DFT results

In3Ga2P4Sb (Cm) was studied in PBEsol+D3(BJ) (remark: doubtful: it includes the strain energy of another functional's geometry), where its energy of mixing from In5P4Sb and Ga5P4Sb in the Cm structure equals 3.098 meV/atom.